TiBr₂Cl₂ [P2]; rSCAN (remark: doubtful: it includes the strain energy of another functional's geometry); energy of mixing from TiCl4 and TiBr4 in the P2/c structure 2.375 meV/atom
ordered TiBr₁.₅Cl₂.₅ [P1]; vdW-DF-cx; energy of mixing from TiCl4 and TiBr4 in the P2/c structure 3.781 meV/atom